At the r2SCAN+rVV10 level, Bi3SnS6 (110) (Cmc21) shows an E_vac − EF of 4.32 eV. According to r2SCAN0, Al2SnO5 (Cmcm) has a magnetization M of 0.00 μB/atom. According to DFT (r2SCAN), DyMgPd (P-62m) has a mass density of 7.59 g/cm^3, a formation energy ΔEcp relative to the most competing phases of -14 meV atom⁻¹ and a density of states at the Fermi level of 0.80 per eV per atom. At the DFT (r2SCAN) level, Sc3MgRu2 (P4/mmm) shows an orientationally averaged coefficient of linear thermal expansion αL at 300 K from fully quasiharmonic r²SCAN calculations of 10.2 ×10⁻⁶ K⁻¹, an absolute ratio of negative- to positive-Grüneisen mode contributions to thermal expansion at 300 K, calculated with r²SCAN of 0.00 %, a r²SCAN coefficient of thermal expansion along the direction of lowest expansion at 300 K of 7.1 ×10⁻⁶ K⁻¹ and a r2SCAN linear thermal expansion coefficient (LTEC) along the direction of maximum expansion at 300 K of 15.0 ×10⁻⁶ K⁻¹. At the the study of doping limits (r2SCAN+rVV10, against HSE06's band edges) level, YInSe3 (R3m) shows an n-type doping limit below the CBM of -0.42 eV, a VBM-referenced Fermi energy at the hole-doping limit of 0.38 eV and a min(n-type doping limit below CBM, p-type doping limit above VBM) of -0.42 eV. At the r2SCAN+rVV10 level, C49-titanium disilicide (101) shows a surface energy per unit area of 1.95 J m-2. At the r2SCAN+rVV10 level, BiSbO4 (bismuth antimonate) (P21/c) shows an elastic shear modulus of 52 GPa and an elastic modulus of 132 GPa. At the DFT (r2SCAN) level, Ti5Al2CN2 (R-3m) shows a V/N of 12.7 A^3/atom.